Simulation summary

According to RPBE + a Boltzmann size-effect model, Ru3ScC (Pm-3m, No. 221) (orientation-averaged, single crystal, diffuse surface scattering (p = 0)) (remark: not checked against measurements; its bulk resistivity comes from a calculation that missed its lab check) has a thin-film resistivity at 295 K (5 nm thick) of 32.9 μΩ cm, a thin-film resistivity at 295 K (10 nm thick) of 26.1 μΩ cm, a thin-film resistivity at 295 K (20 nm thick) of 22.5 μΩ cm and a thin-film resistivity at 295 K (50 nm thick) of 20.5 μΩ cm. According to RPBE + a Boltzmann size-effect model, AuCu I ((100)-oriented single crystal, current in the (100) plane at 90° to [010], completely diffuse boundary scattering at the surfaces) (remark: not checked against measurements; its bulk resistivity comes from a calculation that missed its lab check; the lattice has imaginary phonons at 295 K in one or more functionals) has a thin-film resistivity at 295 K (5 nm thick) of 14.8 μΩ cm, a thin-film resistivity at 295 K (10 nm thick) of 9.39 μΩ cm and a thin-film resistivity at 295 K (20 nm thick) of 6.43 μΩ cm. At the r²SCAN + a Boltzmann size-effect model level, ε-Ti2N (P4_2/mnm, No. 136) ((101) single crystal, transport along [010], fully diffuse surface scattering (p = 0)) (remark: not checked against measurements; its bulk resistivity comes from a calculation that missed its lab check) shows a thin-film resistivity at 295 K (5 nm thick) of 60.3 μΩ cm, a thin-film resistivity at 295 K (10 nm thick) of 48.7 μΩ cm and a thin-film resistivity at 295 K (20 nm thick) of 42.7 μΩ cm. At the r²SCAN + SOC + a Boltzmann size-effect model level, SnTi2C MAX phase (orientation-averaged, single crystal, diffuse surface scattering (p = 0)) (remark: not checked against measurements; its bulk resistivity comes from a calculation that missed its lab check) shows a thin-film resistivity at 295 K (5 nm thick) of 33.9 μΩ cm, a thin-film resistivity at 295 K (10 nm thick) of 25.5 μΩ cm, a thin-film resistivity at 295 K (20 nm thick) of 21.1 μΩ cm and a thin-film resistivity at 295 K (50 nm thick) of 18.6 μΩ cm. According to PBEsol + a Boltzmann size-effect model, D88 Ti5Si3 (orientation-averaged, single crystal, diffuse surface scattering (p = 0)) (remark: not checked against measurements; its bulk resistivity comes from a calculation that missed its lab check) has a thin-film resistivity at 295 K (5 nm thick) of 70.9 μΩ cm, a thin-film resistivity at 295 K (10 nm thick) of 59.2 μΩ cm, a thin-film resistivity at 295 K (20 nm thick) of 53.6 μΩ cm and a thin-film resistivity at 295 K (50 nm thick) of 50.4 μΩ cm. According to r²SCAN + a Boltzmann size-effect model, Ni4YSi (Cmmm, No. 65) ((111) surface on top, current in-plane and orthogonal to [1-10], single-crystal, purely diffuse surfaces, a the shorter of the a and b axes) (remark: not checked against measurements; its bulk resistivity comes from a calculation that missed its lab check) has a thin-film resistivity at 295 K (5 nm thick) of 29.3 μΩ cm, a thin-film resistivity at 295 K (10 nm thick) of 22.6 μΩ cm and a thin-film resistivity at 295 K (20 nm thick) of 19.2 μΩ cm. At the r²SCAN + a Boltzmann size-effect model level, ScNiAl2 (Cmcm, No. 63) ((110)-oriented single crystal, current in the (110) plane at 90° to [1-10], completely diffuse boundary scattering at the surfaces) (remark: not checked against measurements; its bulk resistivity comes from a calculation that missed its lab check) shows a thin-film resistivity at 295 K (5 nm thick) of 53.2 μΩ cm, a thin-film resistivity at 295 K (10 nm thick) of 40.0 μΩ cm and a thin-film resistivity at 295 K (20 nm thick) of 32.5 μΩ cm. According to r²SCAN + a Boltzmann size-effect model, B2 AlNi (Pm-3m, No. 221) ((001) single crystal, transport along [100], fully diffuse surface scattering (p = 0)) (remark: not checked against measurements; its bulk resistivity comes from a calculation that missed its lab check) has a thin-film resistivity at 295 K (5 nm thick) of 13.5 μΩ cm, a thin-film resistivity at 295 K (10 nm thick) of 10.0 μΩ cm and a thin-film resistivity at 295 K (20 nm thick) of 7.85 μΩ cm. According to r²SCAN + SOC + a Boltzmann size-effect model, Nb2B3 (Cmcm, No. 63) (orientation-averaged, single crystal, diffuse surface scattering (p = 0)) (remark: not checked against measurements; its bulk resistivity comes from a calculation that missed its lab check) has a thin-film resistivity at 295 K (5 nm thick) of 23.7 μΩ cm, a thin-film resistivity at 295 K (10 nm thick) of 18.2 μΩ cm, a thin-film resistivity at 295 K (20 nm thick) of 15.3 μΩ cm and a thin-film resistivity at 295 K (50 nm thick) of 13.5 μΩ cm. According to r²SCAN + a Boltzmann size-effect model, SnNi3 (Pmmn, No. 59) ((111) surface on top, current in-plane and orthogonal to [10-1], single-crystal, purely diffuse surfaces, a the shorter of the a and b axes) (remark: not checked against measurements; its bulk resistivity comes from a calculation that missed its lab check) has a thin-film resistivity at 295 K (5 nm thick) of 19.2 μΩ cm, a thin-film resistivity at 295 K (10 nm thick) of 14.1 μΩ cm and a thin-film resistivity at 295 K (20 nm thick) of 11.4 μΩ cm. At the r²SCAN + a Boltzmann size-effect model level, Heusler InCu2Lu (Fm-3m, No. 225) ((001)-oriented single crystal, current in the (001) plane at 90° to [110], completely diffuse boundary scattering at the surfaces) (remark: not checked against measurements; its bulk resistivity comes from a calculation that missed its lab check) shows a thin-film resistivity at 295 K (5 nm thick) of 24.5 μΩ cm, a thin-film resistivity at 295 K (10 nm thick) of 19.4 μΩ cm and a thin-film resistivity at 295 K (20 nm thick) of 16.6 μΩ cm. According to r²SCAN + a Boltzmann size-effect model, LuSi (Cmcm) ((100) top surface, current in that plane and perpendicular to [001], single crystal with fully diffuse surfaces) (remark: not checked against measurements; its bulk resistivity comes from a calculation that missed its lab check) has a thin-film resistivity at 295 K (5 nm thick) of 49.9 μΩ cm, a thin-film resistivity at 295 K (10 nm thick) of 40.9 μΩ cm and a thin-film resistivity at 295 K (20 nm thick) of 36.1 μΩ cm. According to r²SCAN + a Boltzmann size-effect model, AlWB MAB phase ((110)-oriented single crystal, current in the (110) plane at 90° to [001], completely diffuse boundary scattering at the surfaces) (remark: not checked against measurements; its bulk resistivity comes from a calculation that missed its lab check) has a thin-film resistivity at 295 K (5 nm thick) of 129 μΩ cm, a thin-film resistivity at 295 K (10 nm thick) of 93.4 μΩ cm and a thin-film resistivity at 295 K (20 nm thick) of 73.8 μΩ cm. According to r²SCAN + a Boltzmann size-effect model, hexagonal Laves phase Ru2Sc ((11-20)-oriented single crystal, current in the (11-20) plane at 90° to [0001], completely diffuse boundary scattering at the surfaces) (remark: not checked against measurements; its bulk resistivity comes from a calculation that missed its lab check) has a thin-film resistivity at 295 K (5 nm thick) of 89.7 μΩ cm, a thin-film resistivity at 295 K (10 nm thick) of 81.5 μΩ cm and a thin-film resistivity at 295 K (20 nm thick) of 77.7 μΩ cm. According to r²SCAN + a Boltzmann size-effect model, D022 Pd3Nb ((110)-oriented single crystal, current in the (110) plane at 90° to [1-11], completely diffuse boundary scattering at the surfaces) (remark: not checked against measurements; its bulk resistivity comes from a calculation that missed its lab check) has a thin-film resistivity at 295 K (5 nm thick) of 32.0 μΩ cm, a thin-film resistivity at 295 K (10 nm thick) of 23.2 μΩ cm and a thin-film resistivity at 295 K (20 nm thick) of 18.4 μΩ cm. According to r²SCAN + a Boltzmann size-effect model, CaNiN (P42/mmc) ((110) top surface, current in that plane and perpendicular to [1-10], single crystal with fully diffuse surfaces) (remark: not checked against measurements; its bulk resistivity comes from a calculation that missed its lab check) has a thin-film resistivity at 295 K (5 nm thick) of 627 μΩ cm, a thin-film resistivity at 295 K (10 nm thick) of 393 μΩ cm and a thin-film resistivity at 295 K (20 nm thick) of 258 μΩ cm. At the r²SCAN + a Boltzmann size-effect model level, C40 NbSi2 (P6222) (averaged over orientations, single crystal with fully diffuse surfaces) (remark: not checked against measurements; its bulk resistivity comes from a calculation that missed its lab check) shows a thin-film resistivity at 295 K (5 nm thick) of 55.2 μΩ cm, a thin-film resistivity at 295 K (10 nm thick) of 44.4 μΩ cm, a thin-film resistivity at 295 K (20 nm thick) of 38.8 μΩ cm and a thin-film resistivity at 295 K (50 nm thick) of 35.5 μΩ cm. According to r²SCAN + a Boltzmann size-effect model, Heusler GaNi2Sc ((110)-oriented single crystal, current in the (110) plane at 90° to [1-10], completely diffuse boundary scattering at the surfaces) (remark: not checked against measurements; its bulk resistivity comes from a calculation that missed its lab check) has a thin-film resistivity at 295 K (5 nm thick) of 27.1 μΩ cm, a thin-film resistivity at 295 K (10 nm thick) of 24.5 μΩ cm and a thin-film resistivity at 295 K (20 nm thick) of 23.1 μΩ cm. At the r²SCAN + a Boltzmann size-effect model level, Al3Zr4 (P6/mmm, No. 191) ((10-11)-oriented single crystal, current in the (10-11) plane at 90° to [-12-10], completely diffuse boundary scattering at the surfaces) (remark: not checked against measurements; its bulk resistivity comes from a calculation that missed its lab check) shows a thin-film resistivity at 295 K (5 nm thick) of 48.9 μΩ cm, a thin-film resistivity at 295 K (10 nm thick) of 34.8 μΩ cm and a thin-film resistivity at 295 K (20 nm thick) of 27.6 μΩ cm. According to r²SCAN + a Boltzmann size-effect model, V3B4 (Immm) ((010) top surface, current in that plane and perpendicular to [100], single crystal with fully diffuse surfaces) (remark: not checked against measurements; its bulk resistivity comes from a calculation that missed its lab check) has a thin-film resistivity at 295 K (5 nm thick) of 20.2 μΩ cm, a thin-film resistivity at 295 K (10 nm thick) of 15.3 μΩ cm and a thin-film resistivity at 295 K (20 nm thick) of 12.8 μΩ cm. At the r²SCAN + a Boltzmann size-effect model level, NiAs-type SnCu (P6_3/mmc, No. 194) ((10-11) single crystal, transport along [-12-10], fully diffuse surface scattering (p = 0)) (remark: not checked against measurements; its bulk resistivity comes from a calculation that missed its lab check) shows a thin-film resistivity at 295 K (5 nm thick) of 14.0 μΩ cm, a thin-film resistivity at 295 K (10 nm thick) of 9.86 μΩ cm and a thin-film resistivity at 295 K (20 nm thick) of 7.62 μΩ cm. At the r²SCAN + a Boltzmann size-effect model level, rock-salt ZrP ((001) single crystal, transport along [110], fully diffuse surface scattering (p = 0)) (remark: not checked against measurements; its bulk resistivity comes from a calculation that missed its lab check) shows a thin-film resistivity at 295 K (5 nm thick) of 32.9 μΩ cm, a thin-film resistivity at 295 K (10 nm thick) of 30.3 μΩ cm and a thin-film resistivity at 295 K (20 nm thick) of 29.0 μΩ cm. According to r²SCAN + a Boltzmann size-effect model, Be2Ta3 (P4/mbm, No. 127) ((100)-oriented single crystal, current in the (100) plane at 90° to [001], completely diffuse boundary scattering at the surfaces) (remark: not checked against measurements; its bulk resistivity comes from a calculation that missed its lab check; the phonons aren't converged) has a thin-film resistivity at 295 K (5 nm thick) of 52.1 μΩ cm, a thin-film resistivity at 295 K (10 nm thick) of 44.9 μΩ cm and a thin-film resistivity at 295 K (20 nm thick) of 41.4 μΩ cm. At the r²SCAN + a Boltzmann size-effect model level, AlAu (P2_1/m, No. 11) ((100)-oriented single crystal, current in the (100) plane at 90° to [010], completely diffuse boundary scattering at the surfaces) (remark: not checked against measurements; its bulk resistivity comes from a calculation that missed its lab check) shows a thin-film resistivity at 295 K (5 nm thick) of 12.4 μΩ cm, a thin-film resistivity at 295 K (10 nm thick) of 10.2 μΩ cm and a thin-film resistivity at 295 K (20 nm thick) of 9.12 μΩ cm.